First-principles data

Q: What does HISS give for a near-interface V_O at the 4H-SiC(1-100)/SiO2 interface (z = 4.4 Å into a-SiO2 (z = 0 at interface 1), bonding neighbors: 2 Si) (remark: one site in one model; shallow levels aren't counted)?
A: The equilibrium charge state for EF = E_VBM of 4H-SiC is 2 e and the lowest-formation-energy charge state at the 4H-SiC conduction band minimum is 0.00 e.